Calculated properties

r2SCAN gives trigonal Ge11C5 (P3m1, no. 156) a near-Fermi-level density of states (DOS, window half-width ≈ 0.4 eV) of 0.144 states/eV per atom.
In experiments on unstrained MoIr (Pmma), the band gap is 0 eV (a metal, no gap). HSEsol+SOC gives B19 MoIr (Pmma, no. 51) ((001) plane strained biaxially by -1%) a computed bandgap energy of 0.00 eV.